H-free amorphous silicon oxycarbide with 9 at.% C (Si₄₂C₁₀O₆₄ model), one CO2 molecule, one simulation cell's bottleneck, Si6C2O4 ring, centered 1.61 Å from the closest atom of the pristine glass, closest contact O···O = 2.32 Å | transition-state theory on r²SCAN+rVV10 (remark: not checked against measurements; the glass is a bond-switching model; may hold only below about 10^3 Pa; for the intact gas, which may also react with the glass; uncertain by an order of magnitude or more; a real film may be far more permeable) | decadic logarithm of the gas permeability coefficient in mol·m⁻¹·s⁻¹·Pa⁻¹ for that cell at infinite dilution and 25 °C -66.9
a-Si₄O₅N₂, one N2 molecule, passing through one cell's bottleneck, a ring of 6 Si, 3 N and 3 O, centre 1.89 Å from the closest atom of the undisturbed matrix, closest approach of guest N to host O 2.50 Å | transition-state theory on r²SCAN+rVV10 (remark: not checked against measurements; a learned potential made the glass; uncertain by an order of magnitude or more; a real film may be far more permeable) | decadic logarithm of the gas permeability coefficient in mol·m⁻¹·s⁻¹·Pa⁻¹ for that cell at infinite dilution and 25 °C -40.2 | decadic logarithm of the gas permeability coefficient in mol·m⁻¹·s⁻¹·Pa⁻¹ for that cell at infinite dilution and 200 °C -30.9 | decadic logarithm of the gas permeability coefficient in mol·m⁻¹·s⁻¹·Pa⁻¹ for that cell at infinite dilution and 400 °C -26.2 | decadic logarithm of the gas permeability coefficient in mol·m⁻¹·s⁻¹·Pa⁻¹ for that cell at infinite dilution and 900 °C -21.3